First-principles data

Q: What does r2SCAN give for TlInMo<sub>2</sub>O<sub>8</sub> (#164)?
A: The hole effective mass (harmonic mean over directions) is 1.984 m0.

Task: estimate the PBEsol result for ordered AlAs<sub>0.4</sub>Sb<sub>0.6</sub> (#160).
Answer: hole effective mass (harmonic mean over directions) 0.197 m0, Hill-averaged shear modulus G<sub>H</sub> 32.00 GPa, VRH Young's modulus 81.31 GPa, elastic stiffness constant C<sub>11</sub> 106.4 GPa and elastic stiffness constant C<sub>12</sub> 36.81 GPa